DFT results

DFT (r2SCAN) gives CaPd2Zn9 in P6/mmm a Drude plasma frequency of 5.36 eV, a √⟨v_F²⟩ of 7.27 ×10⁵ m/s, a ρλ of 13.8 ×10⁻¹⁶ Ω m², an ω_p,min of 5.26 eV, a Drude plasma energy (maximum over directions) of 5.56 eV and a resistivity–mean free path product along the best axis of 11.7 ×10⁻¹⁶ Ω m².